r²SCAN run on ScZr₅Ni₆ intermetallic [Immm] finished: mean Bader charge (Sc) = 1.50 e, mean Bader charge (Zr) = 1.32 e, mean Bader charge (Ni) = -1.35 e
r²SCAN run on HfNb₂Mo₂ intermetallic [Cmcm] finished: mean Bader charge (Hf) = 1.04 e, mean Bader charge (Nb) = 0.29 e, mean Bader charge (Mo) = -0.82 e